Simulation summary

With rev-vdW-DF2, we obtain for N out-diffusion at the ferromagnetic Ni(111) surface (adsorbate density 4.2 N nm⁻² (2/cell), subsurface-to-surface path of the weakest-bound atom between its lowest-energy sites, initial depth up to 2.15 Å, remaining adsorbates on the surface) (remark: not checked against measurements; the saddle leads to a state with another adatom moved) an overall barrier (without zero-point energy) of 0.48 eV, a zero-point correction to the barrier of -0.03 eV and a rate prefactor (300 °C) of 9.5e+12 s⁻¹.
With r2SCAN+rVV10, we obtain for C diffusion along the coincidence interface of Mo(110) with two sheets of graphene (16:22 coincidence cell, 6.2° rotation, graphene strained -0.1% and -2.6%) (remark: the same calculation in r2SCAN missed its lab check; an idealized interface; some host atoms leave their sites in the lowest form) an activation energy including any defect formation (along [-111]) of 1.89 eV, an activation energy including any defect formation (along [1-12]) of 1.89 eV, an activation energy in the easiest direction minus the bulk's of 0.56 eV and an activation energy in the easiest direction minus the bulk's, plus the segregation energy of -1.27 eV.
Calculations on P on Si's site near Si on Nb's site in Nb1 Si2 [P6222, #180] with r2SCAN (remark: not checked against measurements) yield a formation energy relative to that of off-center P on Nb's site of -0.14 eV.
With PBEsol ΔSCF on r2SCAN+rVV10 geometries, we obtain for an N atom (in C8H25N4Sn; bonded to 2 C and Sn; one of 2 alike) of reacted Sn(NMe2)4 (turned into C8H25N4Sn (with H from the slab, on Hf and O)) on hydroxylated monoclinic HfO2(-111), with 2.3 terminal OH, 2.3 bridging OH and 2.3 H2O per nm² (coverage 0.76 per nm²) (remark: its lab check passed, but had no case like this; other products may be lower) a core-level N 1s binding energy (from the vacuum level of the adsorbate-free surface, calibrated to one measured line) of 402.64 eV.
Calculations on one H2 molecule in amorphous Hf2Si2O5N2 (at one cell's lowest site, centred 2.54 Å from the nearest atom of the undisturbed glass, closest contact H to N 2.41 Å) with rev-vdW-DF2 on r2SCAN+rVV10 geometries (remark: not checked against measurements; a learned potential made the glass) yield a solution energy (from the free gas, negative if bound) of -0.05 eV.
Calculations on Al(CH3)2ClF* + ZrF3* → Zr(CH3)F3* + Al(CH3)ClF* on the Al-terminated (110) surface of D0₂₃ ZrAl3 with rev-vdW-DF2 (remark: this method missed its lab check; the saddle is only one stage's, and another may be higher; the barrier may be too low, as DFT didn't follow the whole path; DFT didn't follow the whole path) yield an activation barrier from the separately adsorbed reactants of 0.92 eV.
With rev-vdW-DF2, we obtain for the band of the antisymmetric C-H stretch of CH3 bonded to Ga (4 modes per cell) at the reacting site before the step O-GaMe2* + H2O → O-GaMe(OH)* + CH4 (earlier: GaMe3 binds at O-H and loses Me as CH4) on amorphous InGaZnO4 with 6.9 OH per nm² (1.2 nm² cell) (remark: such values missed their lab check in r2SCAN+rVV10; one small patch, and a learned potential made the glass) a harmonic wavenumber (intensity-weighted mean) of 3021 cm-1.
Calculations on the gas-phase dissociative ionization e⁻ + RhCp(CO)(thf) → RhCp(thf) + CO⁺ + 2 e⁻ (thf: tetrahydrofuran) with B2GP-PLYP-D3(BJ)//ωB97X-D3(BJ) (remark: not checked against measurements) yield a thermochemical threshold energy at 0 K of 16.57 eV.